Computed values

* gaseous P(SH), name: (sulfanyl)phosphorus: ωB97X-D3(BJ) (remark: a ground state's spin is unsure) d(P–S) 2.068 Å
* gaseous P(SMe)3: PBE0-D3(BJ) r(P-S) between the central atom and the ligand 2.112 Å, intrinsic atomic orbital (IAO) charge of the central P atom 0.33 e, QTAIM atomic charge q(P) at the central atom 0.93 e